IrNiSb2 (P-3m1) / optB86b-vdW / theoretical band gap 0.0 eV
Sc3CsO5 (Pnma) / r²SCAN+rVV10 / volume 14 Å³ per atom
Cs4BeGa3Ti3O16As (P1), neutral oxygen vacancy, O-rich growth conditions / DFT-r2SCAN / formation energy 2.3 eV
K2LiVSe4 (Fddd) / r²SCAN+rVV10 / formation energy -1.2 eV per atom
Sm2BaO4 (Pnma) / DFT-HSE06 / density 7.21 g/cm³ / energy above competing phases -13 meV/atom
Mg2Zr3N5 (C2/m) / DFT-r2SCAN / density 5.66 g/cm³ / cohesive energy 6.12 eV/atom / states at Fermi level 0.154 per eV per atom
Nb3BiLa12O28 (Pm) / DFT-HSE06 / theoretical band gap with spin-orbit coupling 3.80 eV / energy above competing phases 4 meV/atom
Ta12Ge2C11 (P-3m1) / DFT-r2SCAN / volume 12 Å³ per atom
NiCoTc2Th2Si4 (Ibam) / DFT-r2SCAN / mean energy of a set of vacancies 2.38 eV
NiAlO5As (P-1) / r²SCAN+U / formation energy -2.0 eV per atom
LuBiB2O6 (R-3) / DFT-r2SCAN / volume 12 Å³ per atom
Ta2Ti3Hg2O13 (C2/c) / r²SCAN+U / volume 13 Å³ per atom
Zr4KN5 (R-3m) / DFT-PBEsol / volume 13 Å³ per atom
CdCu2GeSeS3 (Cm) / DFT-HSE06 / theoretical least direct gap 1.46 eV / theoretical band gap with spin-orbit coupling 1.44 eV / density 4.84 g/cm³ / energy above competing phases 4 meV/atom
In4ZnCdSe4S4 (P-4) / DD-r²SCANH with spin-orbit coupling / theoretical band gap 2.5 eV
SnMgLi2Se4 (P2_12_12_1) / r²SCAN+rVV10 / formation energy -1.0 eV per atom